DFT results

Calculations on O at a vacancy of Au near Au on Al's site in AlAu (P2₁/m) (replacing one 2e Al atom whose nearest neighbor is Au at 2.61 Å, cell with β = 92°) with RPBE (remark: not checked against measurements; may depend on the cell's size) yield a formation energy relative to that of interstitial O next to a vacancy of Al, vacancy on the 2e Al site whose nearest neighbor is Au at 2.61 Å of -1.16 eV.